Q: What does HSE give for ordered ZnTe$_{0.5}$Se$_{0.5}$ [P3m1]?
A: The calculated least direct gap is 1.50 eV, the calculated band gap with spin-orbit coupling is 1.21 eV and the calculated least direct gap with spin-orbit coupling is 1.21 eV.
In the lab, ZnTe0.5Se0.5 (alloy, F-43m) shows a band gap of 2.3 eV.

Task: estimate the HSE result for CoI2F2 [Cmmm].
Answer: calculated least direct gap 0.17 eV

Q: What does HSE give for C30H34N8O8 [P-1]?
A: The calculated least direct gap is 3.53 eV and the calculated band gap with spin-orbit coupling is 3.52 eV.

Q: What does HSE give for BiInV$_{2}$O$_{8}$ [P-3m1]?
A: The calculated least direct gap is 4.32 eV, the calculated band gap with spin-orbit coupling is 3.46 eV and the calculated least direct gap with spin-orbit coupling is 3.68 eV.

Task: estimate the HSE result for CsRuH$_{2}$Cl$_{8}$ [C2/m].
Answer: calculated least direct gap 1.72 eV

Q: What does r²SCAN give for Lu(CO$_{3}$)(OH) [P2$_{1}$2$_{1}$2$_{1}$]?
A: The calculated least direct gap is 5.99 eV.

Q: What does HSE give for Sr$_{2}$Zn(SeO$_{3}$)$_{3}$ [P-1]?
A: The calculated least direct gap is 5.49 eV and the calculated band gap with spin-orbit coupling is 5.44 eV.

Q: What does HSE give for Ba$_{2}$Pd(OH)$_{6}$ [P2$_{1}$/c]?
A: The calculated least direct gap is 4.29 eV and the calculated band gap with spin-orbit coupling is 4.15 eV.

Task: estimate the HSE result for RbCeO(AsO4) [C2/c].
Answer: calculated least direct gap 3.95 eV, calculated band gap with spin-orbit coupling 3.84 eV and calculated least direct gap with spin-orbit coupling 3.84 eV

Q: What does HSE give for rubidium actinium uranium selenide (Rb2Ac2USe6) [C2/m, No. 12]?
A: The calculated least direct gap is 2.74 eV.

Q: What does r²SCAN+rVV10 give for C$_{14}$H$_{10}$CdN$_{6}$Zn [Cccm]?
A: The calculated least direct gap is 4.39 eV.

Task: estimate the HSE result for ordered SnI$_{1.75}$Br$_{0.25}$ [P3m1].
Answer: calculated least direct gap 2.20 eV, calculated band gap with spin-orbit coupling 2.00 eV and calculated least direct gap with spin-orbit coupling 2.00 eV